According to DFT-r2SCAN, HfOs (space group Pm-3m) has a bulk modulus of 237 GPa.